DFT results

With PBEsol, we obtain for tin diffusion along the Σ5 (210)[001] symmetric tilt grain boundary in fcc rhodium (remark: the same calculation in r2SCAN missed its lab check) a ΔE_seg (reference: most stable solute site in bulk Rh, negative = segregation favored) of -0.69 eV.